Calculated properties

[BEEF-vdW on rescaled rev-vdW-DF2 geometries] out-diffusion of B at Si-terminated C49-TiSi2(021), axes a < c < b, 1.2 B atoms/nm², from its most stable site up to 2.37 Å deep to that on the surface (remark: not checked against measurements; the real surface would probably be partly covered by its own adatoms; metastable, as a structure with a displaced host atom lies lower; the saddle leads to a state with a displaced host atom; not the effective barrier, as the route passes a lower minimum that would trap the atom): energy of the saddle point relative to the starting site, without zero-point energy = 0.21 eV